DFT results

Calculations on a sheet of Bi3SbTe6 (space group Pm) (1 layer) with LDA (remark: doubtful: it includes the strain energy of another functional's geometry) yield a formation enthalpy of -0.1 eV/atom.

With PBE, we obtain for carbon on the nitrogen site (C_N) (next to 4 In and 2 Y) in YIn₃N₄ (space group #221) (1 out of 16) a ΔE_sub of 3.1 eV.

Calculations on Ge₂Si (space group #31) with SCAN (remark: doubtful: it includes the strain energy of another functional's geometry) yield a formation enthalpy of 0.0 eV/atom.

Calculations on Sn₃SiC₄ (space group #215) with AM05 yield a theoretical largest gap near EF of 1.617 eV and a theoretical E_LUMO − E_HOMO of 1.617 eV.

With PBE, we obtain for a neutral Al-on-Sb antisite in AlSb (space group Cmc21) (under -1% of biaxial strain in the (10-10) plane, 32-atom cell) (remark: doubtful: the moment doesn't fit the electron count, so bands are partly filled on this k-mesh) a net spin magnetization integrated over the cell of 0.623 μ_B and a max. atomic spin moment ms of 0.035 μ_B.

With LDA, we obtain for nickel on the rhodium site (Ni_Rh) in Zr₂Rh (space group #140) (1 out of 8) an electronic density of states near the Fermi level (within about 0.4 eV) of 1.259 states/eV per atom.

With PBE, we obtain for Mo2WO9 (space group P-3m1) an atomic volume of 14 Å³ per atom.

Calculations on ZrPtS₄ (space group #74) with PET-MAD-S 1.6 (machine-learned potential) yield a GH of 25.22 GPa, a Young's modulus E in the Hill approximation of 63.38 GPa and a highest phonon frequency at q = 0 for the cell used in the calculation of 336.5 1/cm.

With PBEsol, we obtain for the (0001) surface of rhombohedral Bi (space group R-3m) (11.5 Å film) (remark: doubtful: it includes the strain energy of another functional's geometry) a specific surface energy of 0.3 J m-2. Experiment gives Bi (phase not stated) a mean surface energy of 0.55 J/m² (523 K, approximate value).

With PBEsol, we obtain for HfTiO₄ (space group #119) a lattice constant a of 3.869 Å, a cell length c of 10.04 Å, a theoretical density of 6.419 g/cm3, an average nearest-neighbor distance ⟨dNN⟩ of 1.974 Å and a closest atom–atom distance of 1.965 Å. As measured, HfTiO4 (Pbcn) has a density of 7.21 g/cm³.

Calculations on aluminum on the gallium site (Al_Ga) (site 3 of 5) in InGa₅P₆ (space group #156) (1 out of 15) with r2SCAN yield a lattice constant a of 3.893 Å, a cell length c of 19.33 Å, an average distance from the dopant site to its 4 nearest neighbors of 2.372 Å and a per-atom volume change ΔV/V0 of 0.094 %.

With PBE, we obtain for the (0001) facet of WCoAl (space group #151) (thickness t = 8.5 Å) (remark: doubtful: it includes the strain energy of another functional's geometry) a specific surface energy of 1.6 J m-2.